F at the Σ5 (001) twist boundary in body-centred cubic Mo, one solute atom per 0.99 nm² by DFT (r2SCAN) (remark: not checked against measurements) -> free-surface segregation energy from a substitutional site in bulk Mo (negative if bound) (solute at its most stable site on either fracture surface) -5.64 eV
interfacial Mn at coincident Mo(001)/TiN(001), one solute atom per 0.79 nm², matched at 8:9 surface cells, rotated by 45°, TiN strained by -0.7% and -0.7% by DFT (r2SCAN) (remark: not checked against measurements; an idealized interface, with no sites tried inside the TiN) -> free-surface segregation energy from a substitutional site in bulk Mo (negative if bound) (solute on the Mo fracture surface) -1.22 eV